Q: What does r²SCAN+U give for CoBa₂F₆ (space group Cmce)?
A: The electric field gradient Vzz at Ba is 11.0 ×10²¹ V/m², the ηQ(Ba) is 0.09, the modulus of the barium nuclear quadrupole coupling e²Qq/h is 62.8 MHz, the highest ν_NQR(Ba) is 31.4 MHz, the electric field gradient Vzz at Co is 9.30 ×10²¹ V/m² and the ηQ(Co) is 0.89.